{"formula": "CdZnSeTe (11-20) surface", "sg": "P3m1", "case": "d_slab = 6.4 Å", "xc": "revPBE", "remark": "doubtful: it includes the strain energy of another functional's geometry", "E_surf [J/m²]": 0.10}
{"formula": "FeNi6 (1 0 0) surface", "sg": "C2/m", "case": "d_slab = 4.1 Å", "xc": "GGA-PBEsol", "remark": "doubtful: it includes the strain energy of another functional's geometry", "E_surf [J/m²]": 2.59}